Calculated properties

compound; symmetry; system; functional; remark; overall reaction energy per atom removed [eV]
α-AlF3 (01-12) surface with one additional AlF3 unit on it; -; reaction Al* + 3 F* + 2 THF(g) → AlF3(THF)2(g) at the added Al atom (originally bonded to 5 F), surface unit cell of 1.92 nm²; HSE06-D3(BJ)//r2SCAN+rVV10; not checked against measurements; 0.84
periodic bulk crystal of HfF4; C2/c; etch reaction HfF4(s) + 2 Htfac(g) → HfF2(tfac)2(g) + 2 HF(g) (tfac = trifluoroacetylacetonate); RPBE//r2SCAN+rVV10; only r2SCAN+rVV10 has a lab check's verdict; 0.80
GaF3(01-12) at its fivefold site; -; reaction Ga* + 3 F* + HBr(g) → Ga vacancy + GaF2Br(g) + HF(g) at a top Ga atom (originally bonded to 5 F), surface unit cell of 2.01 nm²; rev-vdW-DF2//r2SCAN+rVV10; r2SCAN+rVV10 missed its lab check on which materials etch; 3.18